DFT results

Formula	Space group	Functional	Result
KLiZrO3	Cmcm	r2SCAN	shortest Li–O distance 1.85 angstrom; shortest Zr–O distance 2.12 angstrom; shortest K–O distance 2.83 angstrom
SrAg3F12	R-3c	r2SCAN	shortest Ag–F distance 1.91 angstrom; shortest Sr–F distance 2.60 angstrom
Sc4Mg5Co2	P2/m	r2SCAN	shortest Sc–Co distance 2.52 angstrom; shortest Mg–Co distance 2.88 angstrom; shortest Mg–Mg bond length 2.97 angstrom
Ca4Mg3Cu	P4/mmm	r2SCAN	shortest Ca–Cu distance 3.12 angstrom; shortest Ca–Mg distance 3.43 angstrom